Simulation summary

r2SCAN gives La2PtGe6 (Cm) a net spin moment of 0.0 Bohr magnetons per atom.

HSE06 predicts that O8Se2Th5 (#139) has a calculated band-gap energy of 2.1 eV.

r2SCAN gives AlLiS2 (#155) a net spin moment of 0.0 Bohr magnetons per atom.

HSE06 gives CaHfLu2O6 (#146) a calculated band-gap energy of 6.1 eV.

r2SCAN predicts that Hf5Mn3Ir2 (R-3m) has a mean atomic volume of 16 Å³ per atom.

r2SCAN gives AlGeMn2Rh4 (#129) a mean atomic volume of 14 Å³ per atom.

PBE predicts that MgAuGa (P-62m) has a calculated density of 8.78 g/cm3, a ΔE vs. competing phases of -35 meV per atom, an E_coh of 2.83 eV atom⁻¹ and a density of states at the Fermi level of 0.30 per eV per atom.

r2SCAN+rVV10 gives CdLi2Se2 (#156) a net spin moment of 0.0 Bohr magnetons per atom.

HSE06 predicts that BaLaLiO6W (#15) has a net spin moment of 0.0 Bohr magnetons per atom.

r2SCAN predicts that K2CuCrF6 (Fm-3m) has a maximum local moment m_max of 2.49 μ_B, a spontaneous magnetization of 0.00 T and a lowest energy among non-FM spin configurations, referenced to FM of -1 meV per magnetic atom.

r2SCAN gives AcLi2Si2 (#139) a calculated density of 4.62 g/cm3, a ΔE vs. competing phases of 21 meV per atom, an E_coh of 3.70 eV atom⁻¹ and a density of states at the Fermi level of 0.31 per eV per atom.

r2SCAN predicts that Ba3CdIn2O5S2 (#119) has a mean atomic volume of 19 Å³ per atom.